LAK on r²SCAN geometries gives Cl-doped GaN (P63mc, 2.78% of N sites substituted, 1.2×10²¹ cm⁻³) (periodic array of neutral dopants, at the undoped r2SCAN lattice, no spin-orbit coupling) (remark: not checked against measurements; the Fermi level is uncertain) a Fermi level position above the CBM of 1.715 eV.
HSE06 ΔSCF on r²SCAN+rVV10 geometries gives a C atom (in a molecule with no bond to the surface; bonded to H, 2 C and Co; one of 5 alike) of intact adsorbed CoCp(CO)2 on amorphous SiO2 bearing 4.1 OH groups per square nanometer (coverage 0.69 per nm²) (remark: not checked against measurements; one small patch, and a learned potential made the glass; the surface is metastable, as it has a lower form) a core-level C 1s binding-energy shift (relative to C bonded to H, 2 C and Co in gaseous CoCp(CO)2) of -0.60 eV.
HSE06 ΔSCF on r²SCAN geometries gives an O atom (of a hydroxyl; neighbours Ga at 1.92 Å (which has 4 O), Ga at 2.17 Å (5 O); H at 0.974 Å; 0.97 Å from the defect) at interstitial H (charge -1; as a hydroxyl; nearest metals Ga at 2.5 Å, Ga at 2.8 Å, Ga at 2.8 Å, Ga at 2.8 Å and Zn at 3.2 Å) in amorphous Ga-Zn-O with Ga:Zn = 5:1 (remark: a learned potential made the glass; metals trap two of the electrons; without the cell's charged background, about 0.2 eV higher per unit of positive charge) a ΔBE(O 1s) relative to the O mean in the defect-free film of 0.99 eV.
r²SCAN with HSE06 band edges predicts that Ir substituting for Al in ordered Ga0.875Al0.125As (F-43m) (an ordered alloy, in the growth that favours it most, with chemical potentials relative to the elements of -1.11 eV for Ir and -0.96 eV for Al) (remark: not checked against measurements) has an E_form at the VBM (q = +2) of 2.11 eV, an E_form at the VBM (q = -1) of 3.91 eV and an E_form at the VBM (q = -2) of 5.39 eV.
r2SCAN meta-GGA predicts that anatase TiO2 (I41/amd) doped with Hf on 3.12% of the Ti sites (9.1×10²⁰ cm⁻³) (periodic array of neutral dopants, at the undoped r2SCAN lattice, no spin-orbit coupling) (remark: not checked against measurements) has a ratio of free-carrier concentration in the host bands to dopant concentration of 0.00.
RPBE//rev-vdW-DF2 gives the Rh(111) surface step HCOOH(a) → HCOO(a) + H(a) (1.9 MeCp/nm² preadsorbed) (1.57 nm² cell) (remark: any barrier to entering the layer is left out) an energy of the activated complex relative to the reactant in the gas phase of 0.44 eV.
HISS gives interstitial-type O defect near the boundary of non-crystalline Hf0.5Zr0.5O2 on non-crystalline SiO2 (4.0 Å into the amorphous Hf0.5Zr0.5O2 from interface 1, bonded to 3 Hf + 1 O at charge +2, bonded to 1 Hf + 1 Si at charge -2) (remark: one site in one model; a metastable level in HSE06; the glass itself may hold the carrier; includes a wider rearrangement of the stack; the defect moves or rebonds away from this site; not converged with the cell's size; the same calculation in HSE06 missed its lab check) a (+1/0) charge transition level above the VBM of amorphous Hf0.5Zr0.5O2 of 0.47 eV.
HSE06 on r²SCAN geometries gives a Zn atom (bonded to 5 O at 1.97 to 2.24 Å) in amorphous In-Zn oxide (In:Zn = 2:1) (defect-free, quenched sample 7) (remark: such values missed their lab check; a learned potential made the glass) a C_Q (e²qQ/h) of ⁶⁷Zn of -9.1 MHz.
HSE06+D3(BJ) predicts that a near-interface Se vacancy with one extra Cl atom in the a-HfO2/1L WSe2 stack (1.6 Å into the monolayer WSe2 from interface 1) (remark: one site in one model; its depth differs with its charge; this method missed its lab check) has an isotropic 183W hyperfine splitting constant of the atom bearing the most spin density, in the -2 charge state of -12.7 MHz.
DD-r²SCAN gives N substituting for P neighboring a vacancy on the Ga sublattice in zinc-blende gallium(III) phosphide (in its lowest form at each charge) (remark: not checked against measurements) a relaxation volume ΔV_rel of the -1 charge state, Fermi energy at the valence band edge of -22.1 Å^3, a relaxation volume in charge state -1 with the Fermi level at the conduction band minimum of -19.2 Å^3, a sensitivity of the defect formation energy to biaxial tensile strain in the (001) plane, charge state -1, electron chemical potential at the VBM of 143 meV/%, a strain sensitivity of the defect formation energy under [110] uniaxial tensile stress, signed minimum over orientations (q = -1, Fermi level at VBM) of 21 meV/% and a maximum strain derivative of the defect formation energy over orientations, uniaxial tension along [110], charge state -1, Fermi level at the VBM of 119 meV/%.
HSE06 hybrid DFT gives an O vacancy with 2 H atoms added near the interface of a HfO2/SiO2 gate stack on Si0.75Ge0.25(001) strained to Si (2.8 Å into the amorphous SiO2 from interface 1, the upper (001) face of Si0.75Ge0.25 against SiO2) (remark: one site in one model; not checked against measurements) a passivation reaction energy relative to H2 molecules, with the Fermi level at Si0.75Ge0.25 midgap (negative if exothermic) of -2.35 eV.
HSE06 on r²SCAN geometries predicts that a Ga atom (bonded to 4 O at 1.84 to 1.90 Å) in non-crystalline In–Ga–Zn oxide with [In]:[Ga]:[Zn] = 1:1:4 (defect-free, quenched sample 6) (remark: such values missed their lab check; a learned potential made the glass) has a quadrupole interaction constant C_Q of the ⁷¹Ga nucleus of 16.9 MHz.
ωB97M-V//ωB97X-D3(BJ) predicts that gaseous PH(NEt2)2 (name: bis(diethylamino)phosphine) has an energy of the optimised cation relative to the vertically ionised molecule of -0.77 eV.
DFT-LDA gives perovskite-type SrTiO3 in which calcium replaces 1 of the strontium atoms and hafnium replaces 1 of the titanium atoms in 8 formula units (one quasi-random cell, stress-free, space group P1, pseudocubic axes a ≤ b ≤ c) (remark: not checked against measurements; the perovskite cell's tilts and polarity may come from its cation order; the cell is polar, so this may be a frozen ferroelectric's response; omits the quantum motion that keeps real SrTiO3 non-polar; includes local shifts around the defects) an ionic polarisation using formal charges of 11.5 μC cm⁻².
optB88-vdW//rev-vdW-DF2 gives Ni(iPr-dad) adsorbed on Al-terminated NiAl(100) (iPr-dad: 1,4-diisopropyl-1,4-diazabutadiene) (remark: the same calculation in rev-vdW-DF2 missed its lab check) an E_f (vs. Ni(s), CH4(g), NH3(g), H2(g)) of 4.03 eV.
HSE06-D3(BJ) on r²SCAN+rVV10 geometries predicts that one C atom on free-standing monolayer h-BN with a mono-H-terminated tetravacancy (one N and its three neighbours removed, 6 terminated rim atoms) (remark: barely checked against measurements; a lower state that displaces an atom of the sheet isn't counted) has an adsorption energy E_ads at the most favourable site (referenced to the free atom, positive means bound) of 3.06 eV and a ΔE_trap at the deepest site (relative to a pristine-sheet adatom, negative if trapped) of -2.06 eV.
r²SCAN+rVV10 gives the reaction O-H* + O-WF5* → (O)2WF4* + HF (later ligand exchange; following O-H* + WF6 → O-WF5* + HF; the grafted W is bonded to two O of the surface) on hydroxylated m-HfO2(-111) with 2.3 terminal and 2.3 bridging OH per nm² (1.31 nm² cell) (remark: so low a frequency is only rough) a lower bound on the magnitude of the unstable-mode frequency at the transition state of 88 1/cm.
HSE06 on r²SCAN geometries gives rhombohedral InGaZnO4 (R3m) with Re substituting for 11.1% of the In (1.4×10²¹ dopants per cm³) (crystal with Ga and Zn in separate layers, periodic array of neutral dopants, at the undoped r2SCAN lattice, no spin-orbit coupling) (remark: not checked against measurements) a Fermi level position above the CBM of 1.304 eV.
HSE06 hybrid DFT predicts that Sc substituting for Mg neighboring Ti substituting for Mg in magnesia (Fm-3m) (charge 0, spin 3/2, about C2v symmetry, nucleus: O with 4 Mg at 2.01 to 2.14 Å, 1 Sc at 2.12 Å and 1 Ti at 2.17 Å, 2.17 Å from the atom with the most spin, mean of 2 alike) has an isotropic hyperfine interaction with the oxygen-17 nucleus of 1.86 MHz, a ¹⁷O anisotropic HFCC A_aniso (A∥ = A_iso + 2A_aniso) of 1.73 MHz, a ¹⁷O quadrupole coupling constant of 0.56 MHz, a η of 0.19, a spin density integrated over the atom's Voronoi cell of 0.087 electrons and a spin-up minus spin-down s occupation in the atom's PAW sphere of -0.001 electrons.
r²SCAN-D4/SMD//B3LYP-D4 gives Si-O bond breaking by H3PO4(aq) in SiO2 modeled as a Si(OSiH3)(OH)2-OSiH3 cluster (1 further explicit water, etchant at 1 mol/L, associative path) (remark: this method missed its lab check) a G_rel of the product complex (25 °C, reference: infinitely separated reactants) of 23.5 kJ mol⁻¹.
r2SCAN meta-GGA gives defect complex of an oxygen vacancy and an added sulfur atom near the a-Al2O3/a-InGaZnO4 heterointerface (5.1 Å into the amorphous Al2O3 from interface 1) (remark: one site in one model; a metastable level in HSE06; the glass itself may hold the carrier; the same calculation in HSE06 missed its lab check) a (+1/0) charge transition level above the VBM of amorphous InGaZnO4 of 0.49 eV.
harmonic transition-state theory on r²SCAN+rVV10//rev-vdW-DF2 gives the reaction Ta(N(CH3)2)5(NH)* + H* → Ta(N(CH3)2)4(NH)* + HN(CH3)2* on N-terminated ε-TaN(10-11) (remark: the same calculation in rev-vdW-DF2 missed its lab check on barriers) a base-10 logarithm of the per-site forward rate constant in s⁻¹ at 200 °C and unit coverages of -6.6, a base-10 logarithm of the per-site forward rate constant in s⁻¹ at 300 °C and unit coverages of -3.0, a base-10 logarithm of the per-site forward rate constant in s⁻¹ at 400 °C and unit coverages of -0.5 and a common logarithm of the rate constant of the back reaction in s⁻¹ per site, at 300 °C and unit coverages of -21.5.
HISS + transition-state theory with r²SCAN prefactors predicts that V_O in a-Ga2O3 (180-atom sample no. 4) (remark: a learned potential made the glass; not checked against measurements; corrected for the glass's own relaxation; a lower path may be missing) has an Ea from an Arrhenius fit of the defect diffusivity over 100–400 °C, charge state +2 of 1.66 eV and a base-10 logarithm of the diffusivity prefactor D0 in cm²/s in the +2 charge state, 100–400 °C of -1.2.
B3LYP-D4/C-PCM predicts that the earliest intermediate in the water-mediated cleavage of the Si-O bond joining Si(OH)F2 to OSiH3 (a SiO2 cluster model) in water (2 further explicit waters, in pure water, associative path; at this point: adduct) has a Si–O distance to the leaving group of 1.659 angstrom.
RPBE on rescaled r²SCAN geometries predicts that a freestanding 0.71 nm (001) film of Ru2Al3 (I4/mmm) (5 atomic layers, both faces Al-terminated and cut 1.26 Å above the next Ru layer, 300 K, current along [110]) (remark: not checked against measurements) has a ballistic conductance per unit width of 4.17 G₀/nm, a ballistic conductance per unit cross-sectional area of 0.447 ×10¹⁵ S/m², a per-area ballistic conductance ratio (G/A)/(G/A)_bulk of 0.892 and a conductivity relative to bulk at the same constant relaxation time of 1.18.
PBEsol ΔSCF on r²SCAN+rVV10 geometries predicts that a C atom (in C2H4; bonded to 2 H and C, and to 2 W of the surface) of the adsorbed product of the step Et* → CH2=CH2* + H* (earlier: Et is adsorbed alone) on bare W(110) (coverage 0.88 per nm²) (remark: not checked against measurements; the product may have lower forms) has a work-function-corrected C 1s BE shift (adsorbate-free surface Φ added) relative to C bonded to 3 H and C in gas-phase C2H6 of -1.55 eV.
collision-limit rate theory on ωB97M-V//ωB97X-D3(BJ) gives the gas-phase protolysis Ir(acac)(CO)2 + CH3CH(CH3)OH → Ir(CH3CH(CH3)O)(CO)2 + Hacac (Hacac: acetylacetone (enol), acac: acetylacetonate) (remark: this method missed its lab check on rates; no saddle was found, and the real rate may be far lower) a base-10 logarithm of an upper bound on the probability of reaction per collision (100 °C, high-pressure limit) of -18.4, a base-10 logarithm of an upper bound on the probability of reaction per collision (200 °C, high-pressure limit) of -14.2, a base-10 logarithm of an upper bound on the probability of reaction per collision (300 °C, high-pressure limit) of -11.5 and a base-10 logarithm of an upper bound on the probability of reaction per collision (400 °C, high-pressure limit) of -9.6.
optB88-vdW on rev-vdW-DF2 geometries predicts that an ordered monolayer of the thiol C12H10S (R-SH → RS* + H*, R = biphenyl-4-yl, H* on a surface anion) on pristine (10-10) face of AlN (3.24 molecules per nm², 1 per cell) (remark: this kind of calculation missed its lab check; such changes were mostly too negative) has a WF shift vs. uncoated substrate (flat-band vacuum-level step) of -0.47 eV.
HSE06 on r²SCAN+rVV10 geometries gives polar orthorhombic (Pca21) Hf0.5Zr0.5O2 with Mg on 6.25% of the cation sites and compensating vacancies on 3.12% of the O sites (clamped to the polar phase's (111) plane at 0% biaxial strain, in its own lowest orientation, one quasi-random Hf15Zr15Mg2O62 cell) (remark: not checked against measurements) an energy relative to the polar orthorhombic Pca2_1 film of 0.0 meV per formula unit.
r2SCAN meta-GGA gives C interstitial in an Ru(0001)-electroded amorphous Al2O3 stack (1.1 Å from the electrode's outer plane at interface 1, 10.5×10¹³ per cm²) (remark: one site in one model; only its sign was checked against measurements) a change in electron barrier height, ΔΦB,n (positive = higher EWF) of 0.05 eV.
r2SCAN meta-GGA predicts that an O atom (bonded to 3 In; 3.82 Å from the defect) at an O vacancy (charge +2; the missing O was bonded to 3 In and 1 Ga; nearest metals In at 2.4 Å, In at 2.4 Å, Ga at 2.5 Å, In at 2.6 Å and Ga at 3.1 Å) in amorphous In-Ga-O with In:Ga = 1:1 (remark: such values missed their lab check; a learned potential made the glass; includes a lasting rearrangement of the glass) has a ¹⁷O quadrupolar coupling constant C_Q of 3.22 MHz and a quadrupole asymmetry parameter η of 0.61.
RPBE//r²SCAN+rVV10 predicts that the etch step HCl(g) → Cl (on 1 Si) + H (on 1 N) (HCl splitting its H-Cl bond, starting over Si and N) on pristine β-Si3N4(10-10) (1.32 nm² cell) (remark: not checked against measurements) has an E(product) − E(separated reactants) of -3.61 eV.